Calculated properties

Within LAK ΔSCF on r²SCAN geometries, an O atom (neighbours Ga at 1.93 Å (which has 5 O), In at 2.09 Å (5 O), In at 2.11 Å (6 O), In at 2.16 Å (6 O); 3.86 Å from the defect) at interstitial H (charge -1; as H on metal; nearest metals In at 1.9 Å, Zn at 1.9 Å, In at 2.3 Å, Ga at 3.1 Å and In at 3.3 Å) in amorphous InGaZnO4 of low density (4.75 g/cm³) (remark: not checked against measurements; a learned potential made the glass; usually not the lowest form at this charge; includes a lasting rearrangement of the glass; without the cell's charged background, about 0.2 eV higher per unit of positive charge) is found to have a core-level O 1s binding-energy shift (relative to its element's mean in the defect-free film) of -0.74 eV.